DFT results

OH-terminated amorphous SiO₂ (4.1 OH nm⁻²), reaction O-H* + Hf(MeCp)2Me(OMe) → O-Hf(MeCp)2Me* + MeOH (Hf(MeCp)2Me(OMe) = methoxo(methyl)bis(methylcyclopentadienyl)hafnium), 1.45 nm² cell by r2SCAN+rVV10 (remark: this method missed its lab check on barriers; one patch of a glass that a learned potential made; the reference surface relaxed to a lower form; the slab has a lower form) => activation barrier (from the adsorbed state) 0.74 eV, transition-state energy (relative to the separated reactants) -0.81 eV
Si(100)-(2×1):Cl with one Cl on each dimer atom, etch step (*Si)2(*SiCl)Si• + HBr(g) → (*Si)2(*SiCl)SiBr + H(g) (the dangling bond taking Br from HBr), 1.18 nm² cell by HSE06-D3(BJ)//r2SCAN+rVV10 (remark: this method missed its lab check on barriers; semilocal DFT tends to lower or remove radicals' barriers) => activation barrier (from the adsorbed state) 0.68 eV, transition-state energy (relative to the separated reactants) 0.36 eV, reverse barrier (from the adsorbed products) 0.17 eV, overall barrier (largest rise from any state to a later one, desorption included) 0.68 eV